According to PET-OMat-S+D3(BJ) (machine-learned potential), As4Te3SeCl4 (P1) has a formation energy of -0.44 eV/atom.
At the PET-MAD-S 1.6 (machine-learned potential) level, W6MoRh (Cmmm) shows a formation energy of 0.05 eV/atom.